Task: estimate the PBEsol result for K$_4$SnPbSe$_2$Te$_2$ (Pm) (remark: without LO-TO splitting).
Answer: top zone-centre optical mode 214 cm⁻¹